Computed values

Calculations on monoclinic SiSn (space group Cm, monoclinic) with DFT-PBEsol yield a volume of 27 Å³ per atom.

Calculations on MoCo2Ni (space group Pmm2) with PET-OMat-S (machine-learned potential) yield a lowest optical phonon at the zone centre (negative if imaginary) of 116.9 cm⁻¹.

Calculations on tetragonal TiH₂ (space group P4₂/mnm, tetragonal) with DFT-PBEsol yield a density of 3.576 g/cm³, a mean distance to the nearest neighbour of 1.791 Å, a lattice constant a of 3.838 Å, a lattice constant c of 3.145 Å and a shortest distance from Ti to another atom of 1.791 Å. Experiment gives TiH2 (phase not stated) a density of 3.9 g/cm³ (285 K).

With HSE06@PBE, we obtain for monoclinic GaAl₅PSb₄As (space group Pm, monoclinic) ((100)-plane biaxial strain: +1.5%) a calculated smallest direct gap of 0.900 eV.

With MACE-MPA-0 (machine-learned potential), we obtain for cubic HfTa₂ (space group Fd3̄m, cubic) a volume of 20 Å³ per atom.

Calculations on bixbyite Al₂O₃ with DFT (r2SCAN) yield a hole mass (harmonic mean over directions) of 4.030 m_e.

With rigid-ion Morse (force field), we obtain for monoclinic Sn₂GeSiO₈ (space group Pm, monoclinic) ((001)-plane biaxial strain: +0.5%) an energy relative to the unstrained cell of 0.583 meV/atom and a mean in-plane stress, positive in tension of 1.824 GPa.

With HSEsol, we obtain for monoclinic Ge₅Si₁₁ (space group Pm, monoclinic) a calculated band gap of 0.7 eV.

Calculations on Ni6Ge2P (space group P-62m) (+2% biaxial strain in the (0001) plane) with DFT (LDA) yield a volume of 11 Å³ per atom.

With DFT-PBEsol, we obtain for cubic AlAs a static dielectric constant of 12. Experiment gives it a static permittivity of 10.6.

Calculations on cubic Co₃Fe (space group Pm3̄m, cubic) with DFT-PBE yield a volume of 11 Å³ per atom.

Calculations on WN (space group Fm-3m) with revPBE yield a density of states within about 0.2 eV of the Fermi level of 0.612 states/eV per atom.

Calculations on monoclinic SnWO₅ (space group Pm, monoclinic) with GW (G0W0@PBE) yield a calculated band gap of 1.5 eV.

With DFT-PBE, we obtain for rhombohedral LiOsO₃ (space group R3̄c, rhombohedral) ((0001)-plane biaxial strain: +1.5%) a lattice constant a of 5.224 Å, a lattice constant c of 12.99 Å, a density of 7.955 g/cm³, a mean distance to the nearest neighbour of 1.958 Å, a shortest distance from O to its first shell of neighbours of 1.955 Å and a longest distance from O to its first shell of neighbours of 1.969 Å. Measurements on unstrained LiOsO3 (centrosymmetric R-3c) find a = 5.07, c = 13.224 Å (300 K, neutron diffraction).

With HSE06@PBE, we obtain for trigonal Cd₂SSe (space group P3m1, trigonal) ((0001)-plane biaxial strain: -3%) a calculated smallest direct gap of 1.514 eV.

Calculations on rocksalt RbI (space group Fm3̄m, cubic) with DFT (LDA) yield a hole mass (harmonic mean over directions) of 0.874 m_e.